First-principles data

Q: What does r2SCAN+rVV10 give for dicarbonyl(cyclopentadienyl)(ethyl)ruthenium adsorbed on a full inhibitor layer of bis(dimethylamino)dimethylsilane (bound by SiMe2(NMe2)2 + H* → SiC4H12N* + C2H7N; 0.7 per nm²) on SiOCH, modeled as methylated amorphous SiO₂ with 2.8 Si-CH₃ and 1.4 OH per nm² (surface cell area 1.45 nm²) (remark: one patch of a glass that a learned potential made; the slab may have a lower form)?
A: The shortest distance from the molecule's H to the surface's H is 2.21 Å, the height of the precursor's Ru above the undisturbed layer's top heavy atom is 0.5 Å and the net Bader charge of the adsorbed molecule is 0.00 e.

Task: estimate the r2SCAN+rVV10 result for Mo(C6H6)2 adsorbed on Si(100) (2×1) reconstructed surface with every dimer atom capped by one H (surface cell area 1.18 nm²).
Answer: shortest distance from the molecule's H to the surface's H 2.37 Å

Q: What does r2SCAN+rVV10 give for tetrakis(tert-butoxo)hafnium adsorbed on AlN(0001) with 3/4 ML NH₂ and 1/4 ML NH₃ on the top-layer Al atoms (surface cell area 1.00 nm²) (remark: crowded by its periodic images; the polar slab has an unscreened field)?
A: The shortest distance from the molecule's H to the surface's H is 2.16 Å and the net Bader charge of the adsorbed molecule is -0.01 e.

Task: estimate the r2SCAN+rVV10 result for tetrakis(dimethylamido)hafnium adsorbed on 4H-SiC(0001):H (one Si–H bond per topmost Si) (surface cell area 0.98 nm²) (remark: on the hexagonally stacked one of this polytype's two terraces).
Answer: shortest distance from the molecule's H to the surface's H 2.32 Å and net Bader charge of the adsorbed molecule -0.01 e